First-principles data

amorphous InGaZnO4 of low density (4.75 g/cm³), O atom (bonded to 2 In, 1 Ga and 1 Zn; 2.73 Å from the defect) at an O vacancy holding one H (charge +1; as H on metal; the missing O was bonded to 1 In, 1 Ga and 2 Zn; nearest metals Zn at 1.7 Å, Zn at 1.9 Å, Ga at 2.2 Å, In at 2.5 Å and Zn at 3.1 Å) by r2SCAN (remark: not checked against measurements; a learned potential made the glass; without the cell's charged background, about 0.2 eV higher per unit of positive charge; with the core hole its sign may differ) -> initial-state O 1s binding-energy shift (relative to its element's mean in the defect-free film) -0.15 eV, initial-state O 1s binding-energy shift (relative to the same atom without the defect) -0.05 eV